formula  space group  functional  result
telluronevskite (Bi3TeSe2)  P-3m1  r2SCAN+rVV10  Bi RMS displacement per axis at 0 K 0.039 Å; Te RMS displacement per axis at 0 K 0.041 Å; Se RMS displacement per axis at 0 K 0.046 Å
chalcopyrite CdSnP2  I-42d  r2SCAN+rVV10  Cd RMS displacement per axis at 0 K 0.045 Å; Sn RMS displacement per axis at 0 K 0.039 Å; P RMS displacement per axis at 0 K 0.050 Å
orthorhombic Sr2CrO4Cl  Pbcm  r2SCAN+U  Sr RMS displacement per axis at 0 K 0.042 Å; Cr RMS displacement per axis at 0 K 0.039 Å; Cl RMS displacement per axis at 0 K 0.064 Å; O RMS displacement per axis at 0 K 0.061 Å
orthorhombic ZnNiPtO4  Imma  r2SCAN+U  Zn RMS displacement per axis at 0 K 0.041 Å; Ni RMS displacement per axis at 0 K 0.038 Å; Pt RMS displacement per axis at 0 K 0.025 Å; O RMS displacement per axis at 0 K 0.050 Å
monoclinic MgSb2S4  C2/m  r2SCAN+rVV10  Mg RMS displacement per axis at 0 K 0.060 Å; Sb RMS displacement per axis at 0 K 0.042 Å; S RMS displacement per axis at 0 K 0.054 Å
tetragonal Sr2CoO2Cl2  I4/mmm  r2SCAN+U  Sr RMS displacement per axis at 0 K 0.041 Å; Co RMS displacement per axis at 0 K 0.042 Å; O RMS displacement per axis at 0 K 0.059 Å; Cl RMS displacement per axis at 0 K 0.057 Å
rhombohedral K2Mg(CO3)2  R-3m  r2SCAN meta-GGA  K RMS displacement per axis at 0 K 0.057 Å; Mg RMS displacement per axis at 0 K 0.053 Å; C RMS displacement per axis at 0 K 0.052 Å; O RMS displacement per axis at 0 K 0.064 Å
Mn3Fe2Si3  P63/mcm  r2SCAN meta-GGA  Mn RMS displacement per axis at 0 K 0.042 Å; Fe RMS displacement per axis at 0 K 0.038 Å; Si RMS displacement per axis at 0 K 0.046 Å
YAB (YAl3(BO3)4)  -  r2SCAN meta-GGA  Y RMS displacement per axis at 0 K 0.037 Å; Al RMS displacement per axis at 0 K 0.042 Å; B RMS displacement per axis at 0 K 0.049 Å; O RMS displacement per axis at 0 K 0.052 Å
rhombohedral CaSn(H2PO2)6  R-3  r2SCAN+rVV10  Ca RMS displacement per axis at 0 K 0.055 Å; Sn RMS displacement per axis at 0 K 0.039 Å; H RMS displacement per axis at 0 K 0.148 Å; P RMS displacement per axis at 0 K 0.057 Å; O RMS displacement per axis at 0 K 0.074 Å
orthorhombic K2NaGaAs2  Ibam  r2SCAN+rVV10  K RMS displacement per axis at 0 K 0.067 Å; Na RMS displacement per axis at 0 K 0.068 Å; Ga RMS displacement per axis at 0 K 0.045 Å; As RMS displacement per axis at 0 K 0.046 Å
orthorhombic Sr4CoNbO8  Cmmm  r2SCAN+U  Sr RMS displacement per axis at 0 K 0.039 Å; Co RMS displacement per axis at 0 K 0.033 Å; Nb RMS displacement per axis at 0 K 0.030 Å; O RMS displacement per axis at 0 K 0.057 Å